Bi2MnSe2Te2 (R3m, rhombohedral) (+2% equibiaxial strain in (0001)) was studied in PBE, where its net magnetic moment equals 0.71 μB/atom.

MnTe (manganese telluride) (Fm-3m, cubic) (+0.5% equibiaxial strain in (111)) was studied in PBE (remark: not the ground state), where its net magnetic moment equals 2.13 μB/atom.